CH3NCH* → CH2NCH* + H* on Si-terminated IrSi(011) (b < a < c) with 7.6 Si nm⁻² preadsorbed (surface cell area 1.57 nm²) was studied in RPBE//rev-vdW-DF2 (remark: not checked against measurements), where its reaction energy at infinite separation of the adsorbed species equals 0.37 eV. Within r2SCAN+rVV10, the reaction Hf* + 4 F* + 3 SiBr4(g) → Hf vacancy + HfFBr3(g) + 3 SiFBr3(g) at a top Hf atom (originally bonded to 6 F; already out on the surface, 6.3 Å from its lattice site) on fluorinated monoclinic HfO2(-111), with 18.3 F per nm² (in a rebuilt form of the surface, 1.31 nm² cell) (remark: this method missed its lab check on which materials etch; the surface has many rebuilt forms, and lower ones may exist; the surface is metastable, as it has a lower form) is found to have a total reaction energy per atom removed of 1.51 eV. HCO on F-precovered Rh(111) (11.9 F/nm²) (surface cell area 1.01 nm²) was studied in rev-vdW-DF2 (remark: this method missed its lab check on clean surfaces; an adsorbed state may be short-lived), where its formation energy relative to CH4(g), H2O(g) and H2(g) equals 2.04 eV and its ΔE_ads relative to the clean surface (positive = weaker adsorption) equals 0.83 eV. Diffusion of interstitial He in ZrN [Fm-3m, #225] was studied in PBEsol + harmonic transition-state theory on rescaled r2SCAN geometries and vibrations (remark: not checked against measurements; most of the impurity would be trapped at vacancies, so a measured diffusivity would be lower), where its log10 of the diffusion coefficient in m²/s at 100 °C equals -20.5, its log10 of the diffusion coefficient in m²/s at 400 °C equals -14.1, its log10 of the diffusion coefficient in m²/s at 800 °C equals -11.2, its effective activation energy of diffusivity, −kB d(ln D)/d(1/T), at 400 °C equals 1.06 eV and its log10 of the diffusion pre-exponential factor D0 (m²/s) at 400 °C equals -6.2. Within ωB97X-D3(BJ), the gas-phase protolysis W(NH2)2Br3 + NH3 → W(NH2)3Br2 + HBr is found to have a ΔSr(T = 298 K, P = 1 bar) of -3.8 J/(mol K) and a zero-point energy correction to the reaction enthalpy of -8.5 kJ/mol. Within r2SCAN with half a core hole, an O atom (neighbours Ga at 1.88 Å (which has 4 O), Zn at 1.98 Å (4 O), In at 2.11 Å (5 O)) in a-InGaZnO4 model prepared by cooling at 270 K/ps (defect-free, melt-quenched sample 7, broadened by 1 eV, energy scale aligned to the experimental peak of ZnO) (remark: not checked against measurements; a learned potential made the glass) is found to have a maximum cross-section σ_max of the 1st of 3 O K-edge absorption peaks of 0.77 Mb, an O K-edge XANES peak height (absolute cross section, 2nd of 3 peaks) of 0.95 Mb and an O K-edge XANES peak cross-section (peak 3 of 3) of 1.09 Mb. Dissolved Pd in HfC [Fm-3m] (rich limits set by the pure elements or spontaneous vacancies, ignoring other compounds) was studied in r2SCAN meta-GGA (remark: this method missed its lab check), where its equilibrium Ea for C-vacancy-assisted diffusion from the ground-state site, Hf-rich equals 3.59 eV and its equilibrium activation energy Q for diffusion via C vacancies in the C-rich limit, measured from its lowest-energy site equals 5.78 eV. the aqueous oxidation of the Si-As bond of SiF3-AsH2 (a cluster model of arsenic-doped silicon) by H2O2 (1 M etchant, +3 explicit H2O, multi-step oxidation) was studied in ωB97M-V/SMD//B3LYP-D4 (remark: this method missed its lab check), where its effective activation Gibbs energy at 25 °C (maximum rise above the lowest preceding minimum, reactants included) equals 72.9 kJ/mol, its lg(k/s⁻¹) per bond from Eyring theory at 25 °C and c(etchant) = 1 mol/L equals 0.0 and its log10 k_Eyring (second order, per bond, k in L mol⁻¹ s⁻¹, dilute limit, 25 °C) equals 0.0.